Crystal  Symmetry  Method  Volume per atom [A^3/atom]
Zn2Cd3S3Te2  C2  DFT (r2SCAN)  26.2